DFT results

Within harmonic transition-state theory on optB88-vdW//rev-vdW-DF2, BHOC(CH3)(CHC(CH3)(O))* → BOC(CH3)(CHC(CH3)(O))* + H* on Ru(10-15) (remark: the same calculation in rev-vdW-DF2 missed its lab check on barriers) is found to have a log10(k_1/s⁻¹), forward step, T = 200 °C of 12.9, a log10(k_1/s⁻¹), forward step, T = 300 °C of 12.9, a log10(k_1/s⁻¹), forward step, T = 400 °C of 12.9 and a 300 °C reverse rate constant per site at unit coverages, log10(k/s⁻¹) of 8.1.

Within harmonic transition-state theory on optB88-vdW//rev-vdW-DF2, *SiH3Cl → *SiH2Cl + *H over Mo(111) (remark: the same calculation in rev-vdW-DF2 missed its lab check on barriers; it probably has a faster way to split) is found to have a log10(k_1/s⁻¹), forward step, T = 200 °C of 12.9, a log10(k_1/s⁻¹), forward step, T = 300 °C of 13.0, a log10(k_1/s⁻¹), forward step, T = 400 °C of 13.0, a 300 °C reverse rate constant per site at unit coverages, log10(k/s⁻¹) of 1.1 and a common logarithm of the reaction probability per molecule striking the surface from the gas at 300 °C of 0.0.